NaCr3S5 in C2/m | r²SCAN | effective mass of holes at 9° to the c-axis: 1.8 m_0 | hole effective mass along [010]: 3.4 m_0 | effective hole mass along a direction tilted 9° from the normal to the b–c plane: 8.3 m_0